Computed values

[HSE06] K2MnPdF6 in P21/c: net moment = 0.3 μB/atom
[r2SCAN] tetragonal Ru2Si3 in P-4c2: density = 6.92 g/cm³, energy above competing phases = 27 meV/atom, cohesive energy = 5.92 eV/atom; vs experiment: density 6.96 g/cm³ (tetragonal, 300 K)
[HSE06] Ag2TeO4 in Cmmm, #65: computed band gap = 0.9 eV
[r²SCAN+U] Fe9NbO16 in P2_1, #4: largest atomic moment = 3.96 μB, magnetisation = 0.00 T, lead of parallel spins over the best other order = -172 meV per magnetic atom